First-principles data

crystal	space group	system	theory	remark	result
tetragonal CoFeNi2Pt4 (100)	I4/mmm	5.7 Å thick	PBEsol	-	magnetic moment per atom 1.0 Bohr magnetons per atom
tetragonal CrIr2Rh (100)	I4/mmm	3.8 Å thick	PBEsol	doubtful	largest local spin magnetic moment μ_spin 0.208 Bohr magnetons
trigonal GeIKO6	P312	-	MACE-MPA-0 (machine-learned potential)	-	Voigt–Reuss–Hill shear modulus 25.66 GPa; Young's modulus E in the Hill approximation 65.53 GPa; elastic stiffness coefficient c11 168.7 GPa; elastic stiffness coefficient c12 68.42 GPa; elastic stiffness coefficient c13 18.06 GPa; elastic stiffness coefficient c33 35.88 GPa
rhombohedral CoHO2 (10-10)	R-3m	6.6 Å thick	r2SCAN+rVV10	-	work function φ 5.1 eV
cubic Cr2Ti	Fd-3m	Si incorporated on the Ti sublattice, 1 out of 8	HSE06	-	electronic DOS in a window of about ±0.4 eV centered on the Fermi energy 0.412 states/eV per atom
RbK4CuO2Se	P4/mmm	Ba substituting for Rb, 1 in 4	PBEsol+U	doubtful: the moment doesn't fit the electron count, so bands are partly filled on this k-mesh	calculated widest gap in the density of states around E_F 1.331 eV; calculated HOMO-LUMO gap 0.000 eV
hexagonal BaIr (11-20)	P63/mmc	10.9 Å thick	r²SCAN	-	surface energy γ 0.7 J m-2
tetragonal CrMg6O8V	P4/mmm	-	r²SCAN	-	length of lattice vector a 4.259 angstrom; c lattice constant 8.446 angstrom
monoclinic Au5Cu4Ga2 (100)	C2/m	4.3 Å thick	LDA	-	work function φ 4.8 eV
hexagonal EuFe5	P6/mmm	-	TASK	-	electronic DOS in a window of about ±0.4 eV centered on the Fermi energy 2.236 states/eV per atom; spin polarization around the Fermi energy 36.10 %; largest local spin magnetic moment μ_spin 6.165 Bohr magnetons
Ti3Co2Pd2As4	Pm	neutral As vacancy (next to 3 Co, 1 Pd and 4 Ti), 33-atom cell, from the pure elements	HSE06	doubtful: it includes the strain energy of another functional's geometry	defect formation enthalpy ΔH_f 0.9 eV
tetragonal O4PbZr (110)	I41/a	5.5 Å thick	r²SCAN	-	IP 6.1 eV